Calculated properties

1. gaseous WCl5(OH), name: pentachloro(hydroxo)tungsten: binary-encounter-Bethe (BEB) theory on Hartree-Fock orbitals with an ωB97M-V threshold (remark: not checked against measurements) electron-impact TICS at 12 eV 0.221 Å², electron-impact TICS at 15 eV 2.00 Å²
2. gaseous ZnCl2(py), name: dichloro(pyridine)zinc: binary-encounter-Bethe (BEB) theory on G0W0 levels//ωB97X-D3(BJ) (remark: not checked against measurements) electron-impact TICS at 12 eV 0.783 Å², electron-impact TICS at 15 eV 3.37 Å², electron-impact TICS at 20 eV 7.86 Å², electron-impact TICS at 30 eV 14.6 Å², electron-impact TICS at 50 eV 20.4 Å², electron-impact TICS at 70 eV 21.8 Å²